DFT results

With r²SCAN, we obtain for O interstitial at the Σ3 (111)[1-10] symmetric tilt grain boundary in CsCl-type RhAl (0.61 nm² per solute atom) (remark: not checked against measurements) a segregation energy at the most stable site, relative to an interstitial site in bulk RhAl (negative = favourable) of -1.14 eV. Calculations on the Ga–Li complex (Ga_Mg–Li_Mg) in rock salt MgO (charge +1, spin 1/2, about Cs symmetry, nucleus: O with 5 Mg at 2.06 to 2.10 Å and 1 Li at 2.10 Å, 2.98 Å from the atom with the most spin, mean of 2 alike) with PBEsol on HSE06 geometries (remark: HSE06, which gave the structure, may spread the hole too far) yield a ¹⁷O A_iso of -2.24 MHz, an anisotropic ¹⁷O hyperfine coupling constant b (A∥ = a + 2b) of -9.37 MHz, an e²qQ/h for ¹⁷O of -1.03 MHz and an integrated spin magnetization in the atom's Voronoi volume of 0.061 electrons. With HSE06, we obtain for B on Si's site next to C on N's site in Si2N2O in Cmc21 (in its lowest form at each charge) (remark: the pair may not be bound; not checked against measurements) a defect relaxation volume in charge state -2 at EF = E_VBM of 1.5 Å3, a relaxation volume in charge state -2 with the Fermi level at the conduction band minimum of -17.0 Å3, a biaxial strain coefficient of the formation energy ((001) plane, tensile strain positive) in charge state -2, Fermi energy at the valence-band maximum of -17 meV/% and a first derivative of the defect formation energy with respect to tensile strain, [100] uniaxial stress, q = -2, Fermi level pinned at the top of the valence band of -20 meV/%. With harmonic transition-state theory on RPBE//rev-vdW-DF2, we obtain for the reaction Co(acac)3* → Co(CH3C(O)CHC(CH2)O)(acac)2* + H* on Si-terminated CoSi2(111) precovered with 4.0 I per nm² (1.49 nm² cell, acac: acetylacetonate) (remark: may be too fast, as any rise to the separated fragments isn't counted; the reactant is unbound in this method, so this means little) a log₁₀ of the forward rate constant kf (s⁻¹) at 200 °C of -7.3, a log₁₀ of the forward rate constant kf (s⁻¹) at 300 °C of -3.9 and a log₁₀ of the forward rate constant kf (s⁻¹) at 400 °C of -1.5. Calculations on a 4-atom Mn cluster on monolayer MoTe2 with r²SCAN+rVV10 (remark: this method missed its lab check; reactions weren't searched for, so a lower one may exist) yield a ΔE (surface-bond-breaking vs lowest-energy intact configuration) of -4.32 eV. With PBEsol at r²SCAN's lattice, we obtain for the C–Nb complex (C_O–Nb_Zr) in monoclinic ZrO2 in P2_1/c, #14 (charge state -2, 4-fold coordinated O site, C1 symmetry) a length of the defect's C-Nb bond of 2.010 Å. Calculations on P21/c Hf0.25Zr0.75O2 with 6.25% of the cations replaced by Gd, charge-balanced by O vacancies at 1.56% site concentration (unstressed, disorder represented by a single Zr23Hf7Gd2O63 quasirandom cell) with r²SCAN+rVV10 (remark: not checked against measurements) yield a bulk modulus K (VRH) of 186 GPa and a shear modulus G (VRH) of 88 GPa. Calculations on a bilayer of ZrSSe (S-Zr-Se from the bottom) in AbC BaC stacking (site letters run upward through the stack, cations lowercase and anions uppercase) with r²SCAN+rVV10 (remark: not checked against measurements) yield a Γ-point valence band edge referenced to the upper vacuum level of -6.265 eV, a contribution of layer 1 from the bottom to the valence band maximum of 10 %, a contribution of layer 2 from the bottom to the valence band maximum of 90 %, an EC(M) − E_vac,top of -5.300 eV, a contribution of layer 1 from the bottom to the conduction band minimum of 100 % and a contribution of layer 2 from the bottom to the conduction band minimum of 0.00 %. With HISS, we obtain for the Sc–C complex (Sc_Si–C_i) in 4H-SiC in P6_3mc, #186 (at the k site of Si, total magnetic moment 0 μ_B for q = -1 and 1 μ_B for q = -2) (remark: this method missed its lab check) a trap level Et − Ev (−/2−) of 3.07 eV and a trap depth Ec − Et (−/2−) of 0.61 eV. Calculations on a Pd substitutional on Ga (Pd_Ga) in zinc blende GaP in F-43m, #216 with DD-RSH-CAM yield a d_min(Pd–P), q = -2 of 2.31 Å, a displacement of Pd from the lattice site in charge state -2 of 0.05 Å, a d_min(Pd–P), q = -3 of 2.27 Å and a displacement of Pd from the lattice site in charge state -3 of 0.03 Å. With r²SCAN with a full core hole, we obtain for an O atom (neighbours Zn at 1.92 Å (which has 4 O), Zn at 2.08 Å (4 O), In at 2.16 Å (5 O), In at 2.28 Å (5 O); 3.24 Å from the defect) at an O vacancy (charge +2; the missing O was bonded to 1 In, 1 Ga and 1 Zn; nearest metals In at 2.6 Å, Zn at 2.7 Å, Zn at 2.8 Å, Ga at 2.9 Å and In at 3.1 Å) in InGaZnO4 quenched into the amorphous state at 270 K ps⁻¹ (1 eV broadening, energies calibrated against the measured ZnO peak) (remark: not checked against measurements; a learned potential made the glass; includes a lasting rearrangement of the glass) an O K-edge XAS peak cross-section (1st of 3 peaks) of 1.00 Mb, an oxygen K-edge photoabsorption cross section at peak 2 of 3 of 0.84 Mb and a peak absorption cross section σ_peak at the oxygen K edge (3rd peak out of 3) of 0.38 Mb. Calculations on the Zn–vacancy complex (Zn_Ga–Va_O) in beta-Ga2O3 in C2/m, #12 (net charge +1, O and Ga sites with O–Ga bond lengths of 1.84–1.94 Å (×3) and 1.84–1.87 Å (×4) respectively) with r²SCAN (remark: such values missed their lab check) yield an initial-state shift in O 1s core-electron binding energy (ΔCEBE) from its perfect-crystal value, for a single atom 2.1 Å from the defect center of -0.05 eV, an initial-state shift in O 1s core-electron binding energy (ΔCEBE) from its perfect-crystal value, for a single atom 2.2 Å from the defect center of -0.05 eV, an initial-state shift in O 1s core-electron binding energy (ΔCEBE) from its perfect-crystal value, for a single atom 2.4 Å from the defect center of 0.03 eV, an initial-state contribution to the O 1s XPS binding-energy shift from the pristine crystal, averaged over 2 atoms 3.1 Å from the defect centre of 0.65 eV, an initial-state shift in O 1s core-electron binding energy (ΔCEBE) from its perfect-crystal value, for a single atom 3.3 Å from the defect center of 0.42 eV and an initial-state shift in O 1s core-electron binding energy (ΔCEBE) from its perfect-crystal value, for a single atom 3.6 Å from the defect center of 0.92 eV. With HSE06-D3(BJ)//r²SCAN+rVV10, we obtain for the reaction HCl(g) → Cl* + H* (dissociative adsorption; Cl goes to the In adatom and H to the N rest atom) at an adatom and the nearest rest atom (bare In and bare N) on clean InN(000-1)-2×2 with In adatoms (1.30 nm² cell) (remark: not checked against measurements) an E_rxn (product vs. separated reactants) of -4.06 eV. Calculations on CH4 adsorbed on bare IrO2(110) (coverage 0.83 per nm², intact) with vdW-DF2 (remark: the thin slab distorts) yield a closest bonding distance of adsorbate H to surface Ir of 2.00 Å. Calculations on an N atom (bonded to 2 C and Sn; one of 2 alike) of intact adsorbed Sn(NMe2)4 on bare Cu(111) (coverage 0.67 per nm²) with r²SCAN+rVV10 (remark: partly dissociated, with a bond stretched by over 18%; at best metastable, as a reacted form is lower) yield a N-C bond length (min) of 1.44 Å, a maximum N–C bond length of 1.45 Å, a N–Sn bond length of 2.06 Å and a perpendicular height above the outermost heavy atom of the adsorbate-free substrate of 3.8 Å. Calculations on the third transition state in the aqueous cleavage of the Si-H bond of Si(OH)3-H by water (helped by NH3) (3 further explicit waters, etchant at 1 mol/L, associative path; at this point: H transfer) with B3LYP-D4/C-PCM yield an interatomic distance r(Si-H) for the bond to the departing group of 3.327 Å and an imag. freq. (abs. value) of 1176 1/cm. With rev-vdW-DF2, we obtain for the band of the Ru-F stretch of F bonded to Mo and Ru (mixed with the antisymmetric Mo-F stretch of F bonded to Mo and Ru; 3 modes per cell) at the reacting site after the step MoF6 → MoF5* + F* on clean Ru(0001) (cell area 1.0 nm²) (remark: the product may have lower forms) an average bond length for the stretching mode of 2.179 Å. Calculations on the etch step *AlCl2 + HCl(g) → *AlCl2-Cl + H (on 1 O) (HCl splitting its H-Cl bond; once the site has reacted with 2 HCl) on clean a-Al2O3 surface (at a site with one Al that starts bonded to O at 1.84, O at 1.87, O at 1.90, Cl at 2.12 and Cl at 2.39 Å, 1.11 nm² cell) with r²SCAN+rVV10 (remark: one patch of a glass that a learned potential made) yield a Al-Cl distance at the transition state (a bond that the reaction forms) of 3.05 Å and a scissile Cl–H bond length in the transition structure of 1.37 Å. Calculations on SiH2Cl2 precursor or reactant on an unpassivated β-Si3N4(10-10) surface (undissociated, 0.76 molecules/nm²) with HSE06-D3//r²SCAN+rVV10 (remark: not checked against measurements; at best metastable, as a reacted form is lower in r2SCAN+rVV10) yield an electronic adsorption energy ΔE_ads, exothermic negative of -1.23 eV. With r²SCAN+rVV10, we obtain for wurtzite-structure AlN with an overall cation-site Y fraction of 8.33% and the dopants filling adjacent cation layers along c in turn (zero stress, Al44Y4N48 supercell, homogeneous polarization switching via the layered hexagonal phase) (remark: not checked against measurements) a polarisation switching barrier of 225.3 meV per formula unit and an energy of the switched state relative to the initial state, with the dopant sites unchanged of 0.0 meV per formula unit. With r²SCAN+rVV10//rev-vdW-DF2, we obtain for SiH2I adsorbed on F-precovered (16.3 nm⁻²) Si-terminated NbSi2(10-12) (surface cell area 1.53 nm²) (remark: the same calculation in rev-vdW-DF2 missed its lab check on clean surfaces; the surface itself rearranges; the layer rearranges into a higher form than its reference, and a lower one may exist; an adsorbed state may be short-lived; a bond is so stretched that an adsorbate may be little more than its pieces; the layer has a lower arrangement that the search missed; may include a further rebuilding of the surface; the clean surface was searched harder than the layer) an E_ads − E_ads(clean surface), positive if weaker of 1.69 eV. With r²SCAN+rVV10, we obtain for an M-phase (P21/c) Hf0.5Zr0.5O2 (001) film with 6 layers of metal ions and vacuum on both sides (hafnium and zirconium in alternating planes, 1 × (replacement of 3 O with 2 N) on each side per 27 Å² surface cell) (remark: not checked against measurements) an absolute electrostatic potential energy difference between the vacuum regions on either side of the slab of 0.04 eV. With harmonic transition-state theory on optB88-vdW//rev-vdW-DF2, we obtain for the reaction CH3CH2I* → CH2CH2I* + H* on Mo(110) precovered with 10.7 F per nm² (1.12 nm² cell) (remark: the same calculation in rev-vdW-DF2 missed its lab check on clean surfaces' barriers; the layer rearranges into a higher form than its reference, and a lower one may exist; an adsorbed state may be short-lived; the layer has a lower arrangement that the search missed; the barrier may be too high, as the path starts above the reactants' lowest state) a log10 of the reverse rate coefficient in s⁻¹ per surface site at 300 °C, for unit coverages of the reacting species of 4.4. With GGA-PBEsol, we obtain for the band of the bend of NH bonded to three Al (the 3rd highest in wavenumber of 3 such; 2 modes per cell) at the reacting site after the step N-H* + N-Hf(NH2)3* → (N)2Hf(NH2)2* + NH3 (earlier: HfCl4 binds at N-H and loses Cl as HCl, then NH3 replaces the grafted group's Cl with NH2, releasing HCl (three times)) on NH2/H-terminated AlN(10-10) (one NH2 on each surface Al, one H on each surface N) (cell area 0.9 nm²) (remark: not checked against measurements; the product may have lower forms) an IR intensity per cell from the dynamic dipole normal to the surface of 41 km/mol.